Calculated properties

Ba8As5F (space group I-4) was studied in HSE06+SOC, where its intrinsic Seebeck coefficient at 900 K with DOS scattering equals -650 μV K⁻¹.